PtPb (P63/mmc) by isotropic Eliashberg theory in r2SCAN -> Tc (iso. Eliashberg, r2SCAN) 2.5 K
(100) half-Heusler ScPdBi surface (F-43m, cubic) by r²SCAN -> E_vac − EF 3.6 eV
KCu4Te2S (P4/mmm) by GGA-PBEsol -> net magnetization 0.0 μB/atom
orthorhombic ZnPt3O7 (zinc platinum oxide) (Pmn21, orthorhombic) by r2SCAN+U -> average volume per atom 11 Å³ per atom
Cs2AgTaTe4 (Fddd), start: r²SCAN by GW (G0W0@r2SCAN) -> theoretical band gap 2.8 eV
orthorhombic Pb2ZnO3 (lead zinc oxide) (Cmc21, orthorhombic) by r2SCAN with independent particles and HSE06's gap, at long wavelengths -> long-wavelength birefringence in the independent-particle approximation 0.049, independent-particle refractive index in the long-wavelength limit 2.12
orthorhombic Ac4AsS3 (Cmmm, orthorhombic) by r²SCAN -> reflectance difference between polarizations at 555 nm 1 points
cubic Y3Al3V2O12 (yttrium aluminum vanadium oxide) (Ia-3d, cubic) by r²SCAN -> average volume per atom 11 Å³ per atom